At the DFT (LDA) level, a (100)-oriented slab of NbSiAs (about 10 Å thick) shows a density of states within about 0.2 eV of the Fermi level of 0.405 states/eV per atom.

According to r2SCAN+D3(BJ), a sheet of NbMoSe4 (space group Cm) (1 layer) has a density of states within about 0.2 eV of the Fermi level of 0.544 states/eV per atom.

At the DFT-PBEsol level, a (001)-oriented slab of Ni2GeSi (about 12 Å thick (on the ordered crystal's own axes), with Sn for the outermost Ge) shows a density of states within about 0.2 eV of the Fermi level of 0.426 states/eV per atom.

At the optB86b-vdW level, the (100) face of RhNiAs (space group No. 129) (12.4 Å film) shows a density of states within about 0.2 eV of the Fermi level of 0.445 states/eV per atom.

At the DFT-PBEsol level, the (11-20) surface of VTiCN (space group R3m) (5.9 Å film) shows a density of states within about 0.2 eV of the Fermi level of 0.594 states/eV per atom.

At the WC level, the (111) face of Cu3Au-type PtCu3 (4.3 Å film) (remark: doubtful) shows a density of states within about 0.2 eV of the Fermi level of 0.460 states/eV per atom.

According to DFT (r2SCAN), the (11-20) face of Cs2TiPCl (space group No. 187) (8.5 Å film) has a density of states within about 0.2 eV of the Fermi level of 0.198 states/eV per atom, a spin polarisation near the Fermi level of 64.54 % and a largest spin moment on one atom of 1.391 μB.

At the DFT-PBEsol level, the (001) surface of MoSi (space group P213) (9.7 Å film) shows a density of states within about 0.2 eV of the Fermi level of 0.719 states/eV per atom.

According to DFT (r2SCAN), NiAs-type IrSn (space group No. 194) has a density of states within about 0.2 eV of the Fermi level of 0.364 states/eV per atom and a mean Fermi velocity of 8.362 10⁵ m/s.

According to DFT (r2SCAN), the (100) face of W2MoSi6 (space group No. 12) (3.9 Å film) has a density of states within about 0.2 eV of the Fermi level of 0.781 states/eV per atom.

According to DFT-PBE, the (010) face of costibite (cobalt antimony sulfide) (9.7 Å film) (remark: doubtful) has a density of states within about 0.2 eV of the Fermi level of 0.312 states/eV per atom.

According to DFT-PBEsol, Al3NPSb (space group No. 8) has a density of states within about 0.2 eV of the Fermi level of 0.178 states/eV per atom.